{"compound": "SiH3(ads) → SiH2(ads) + H(ads) on NiSi(111) with mixed Ni/Si termination", "method": "r²SCAN+rVV10//rev-vdW-DF2", "remark": "the same calculation in rev-vdW-DF2 missed its lab check", "activation barrier from the adsorbed reactant [eV]": 0.31}
{"compound": "reaction Mo(CH3C(CH2)(CH3)N)((CH3)3CN)* → Mo((CH3)3CN)* + CH3C(CH2)(CH3)N* on Mo/N-terminated β-Mo2N(001)", "method": "r²SCAN+rVV10//rev-vdW-DF2", "remark": "this method puts whole depositions too far uphill; the program warned about an electronic state", "reaction energy (each species adsorbed separately) [eV]": 1.35}
{"compound": "amorphous hydrogenated carbon (a-C:H) containing 36 at.% hydrogen (C96H54 model)", "system": "one H2O molecule, at the diffusion bottleneck of one model cell, within a ring of 17 carbon atoms, centred 1.56 Å from the nearest atom of the undistorted glass, with a closest contact of 1.92 Å between O and H", "method": "r²SCAN+rVV10", "remark": "the glass is a bond-switching model; for the intact gas, which may also react with the glass", "length of the hop over the barrier [Å]": 4.5, "largest net move of an atom of the glass in the hop over the barrier [Å]": 0.4, "barrier of that single hop from its shallower side (at coarser settings) [eV]": 0.99, "barrier of that single hop from its deeper side (at coarser settings) [eV]": 1.23}
{"compound": "Ag", "space_group": "Fm-3m, no. 225", "system": "shear displacement of 1/2[110] across the (001) slip plane", "method": "RPBE on r²SCAN geometries", "remark": "not checked against measurements", "unstable stacking fault energy (relaxed only along the normal) [mJ/m²]": 359}